Q: What does RPBE give for boron interstitial at an ⟨a⟩ edge dislocation with {10-10} glide plane in cobalt (space group P6_3/mmc, #194) (Burgers vector 1/3⟨11-20⟩, line along [0001], glide plane (1-100), one defect per 8.2 Å of line)?
A: The bulk value of the shortest B bond length is 1.91 Å, the Löwdin partial charge of B in bulk material is -1.14 e and the Hirshfeld-projected atomic moment of boron at a bulk site, away from the dislocation is 0.08 Bohr magnetons.